First-principles data

According to PBEsol, a single Cu adatom on Ru(0001) with Ga in a quarter of its top layer (remark: the added element's arrangement is assumed) has a closest Ga separation at the diffusion saddle point (lowest-barrier hop) of 2.37 Å, a z_TS − z_top(clean) for the lowest-barrier hop of 1.69 Å, a Bader charge at the transition state for the most favourable hop of 0.02 e and a magnitude of the adatom's Hirshfeld magnetic moment (spin only) at the easiest hop's transition state of 0.00 μ_B.